{"formula": "Ta2N", "sg": "P-31m", "case": "Ge substituting for Ta, 5.56% Ge", "xc": "SOGGA", "electronic density of states near the Fermi level (within about 0.4 eV) [states/eV per atom]": 0.349}
{"formula": "Ta₂Zr₃Ge₃", "sg": "No. 193", "case": "neutral Va(Zr) center, relative to the pure elements, supercell of 32 atoms", "xc": "r²SCAN+D3(BJ)-ATM+SOC", "formation enthalpy [eV]": 3.29}
{"formula": "VCl₂I", "sg": "No. 38", "case": "Pb(V) center, 1 out of 8", "xc": "HSE06+D3(BJ)", "net magnetic moment of the simulation cell (spin only) [μ_B]": 13, "largest on-site spin moment [μ_B]": 1.877}
{"formula": "Mo₂WTaP₄", "sg": "No. 156", "case": "(11-20) slab, 6.4 Å thick film", "xc": "r²SCAN+SOC", "electronic density of states near the Fermi level (within about 0.2 eV) [states/eV per atom]": 0.763}